Simulation summary

an isolated pair of neutral Y and Nb atoms, lowest electronic state found, relative to the separate atoms; scalar-relativistic r2SCAN (remark: not checked against measurements); interaction energy (1.4 Å apart) 30.98 eV; interaction energy (1.5 Å apart) 18.42 eV; interaction energy (1.6 Å apart) 10.29 eV; interaction energy (1.8 Å apart) 2.030 eV; interaction energy (2 Å apart) -0.758 eV; interaction energy (2.2 Å apart) -1.753 eV
Al(110) slab, initially bare, with Br surface coverage of 1.1 atoms per square nanometre, 0.90 nm² cell; rev-vdW-DF2//r2SCAN+rVV10 (remark: r2SCAN+rVV10 missed its lab check on level shifts); work function 4.75 eV; change in work function from the unmodified surface 0.49 eV
amorphous InGaZnO4 with a low mass density of 4.75 g cm⁻³, Zn atom (bonded to 4 O; 2.85 Å from the defect) at interstitial H (charge -1; as H on metal; nearest metals In at 1.7 Å, Zn at 2.8 Å, Ga at 3.6 Å and Ga at 3.8 Å); HSE06 on r2SCAN geometries (remark: such values missed their lab check; a learned potential made the glass; usually not the lowest form at this charge; the sign means little, as η is near 1); quadrupole coupling C_Q of ⁶⁷Zn 11.7 MHz
the gas-phase dissociation Cr(OH)⁺ → Cr⁺ + OH; ωB97M-V//ωB97X-D3(BJ) (remark: not checked against measurements); dissociation energy at 0 K 2.92 eV